Simulation summary

PBEsol run on tetragonal RuFe2Co2Ni intermetallic in I4mm (remark: doubtful: the cell and its end members may not have kept one structure) finished: formation energy referenced to the P4/mmm phases of RuFe2Ni3 and RuFe2Co3 = -14.42 meV per atom